r2SCAN+D3(BJ)-ATM gives C6H2Br2N2O in P2_12_12_1, orthorhombic an effective mass of electrons of 4.25 m0.

PBEsol gives ordered Hf0.25Ti0.75O2 in Immm, orthorhombic (+1.6% uniaxial strain along [100], other dimensions held) an effective mass of electrons of 1.01 m0.

mBJ predicts that Cs3BiO4 in Imm2, orthorhombic has an effective mass of electrons of 1.19 m0.

MS2 predicts that CdHfSiO5 in C2/c, monoclinic has an effective mass of electrons of 0.43 m0.

r²SCAN gives CsRb2I3Br6 in C2/m, monoclinic an effective mass of electrons of 0.91 m0.

PBEsol gives Cs2MnF6 in P-3m1, trigonal (+1% biaxial strain in the (0001) plane) (remark: doubtful) an effective mass of electrons of 9.32 m0.

GLLB-SC gives Cs2NaCoC6N6 in Fm-3m, cubic an effective mass of electrons of 6.61 m0.

r²SCAN predicts that Ca4MgTe4S in Immm (remark: doubtful) has an effective mass of electrons of 0.41 m0.

PBEsol predicts that Mg3Zn2STe4 in R3m has an effective mass of electrons of 0.18 m0.

r²SCAN predicts that Al7Sb5As2 in R3m, rhombohedral has an effective mass of electrons of 0.22 m0.

LDA predicts that GeCl4 in I-42m, tetragonal (at 6 GPa) (remark: doubtful) has an effective mass of electrons of 0.55 m0.

r²SCAN predicts that Cu2CdHfSe4 in P1, triclinic has an effective mass of electrons of 1.01 m0.

EV93 predicts that CH7P7S4 in Pc, monoclinic has an effective mass of electrons of 2.44 m0.

TASK predicts that CO2-III in Cmce, orthorhombic (at 2 GPa) has an effective mass of electrons of 1.60 m0.

BEEF-vdW predicts that C8H9N3O2Se2 in P-1, triclinic (remark: doubtful) has an effective mass of electrons of 7.70 m0.

PBEsol+D3 predicts that CaZnAs in C2/m, monoclinic has an effective mass of electrons of 0.39 m0.

rVV10 predicts that CS2 in Pnma, orthorhombic has an effective mass of electrons of 1.31 m0.

PBEsol+U predicts that KScSe2 in P3m1, trigonal (remark: doubtful) has an effective mass of electrons of 0.96 m0.

MGGAC predicts that C3H9ClSi in P21/m (+1.8% shear strain between [001] and [010]) has an effective mass of electrons of 0.55 m0.

LDA gives MgCd3S2TeSe in Pm, monoclinic an effective mass of electrons of 0.11 m0.

When KTaO3 (phase not stated) is measured, the electron mass is 0.8 m_e (n-type, slightly oxygen-deficient, from transport, transport measurements). HSE06 gives KTaO3 in Pnma, orthorhombic (at 3 GPa) an effective mass of electrons of 0.88 m0.

PBEsol gives Cs2TlCl5 in I4mm, tetragonal (+1.5% uniaxial strain along [110]) an effective mass of electrons of 0.62 m0.

mBJ predicts that Ba3SrGe2O8 in Amm2, orthorhombic (+4.5% shear strain between [100] and [010]) has an effective mass of electrons of 0.51 m0.

PBEsol+D3 gives C21H12OTe2 in P2/c, monoclinic an effective mass of electrons of 2.12 m0.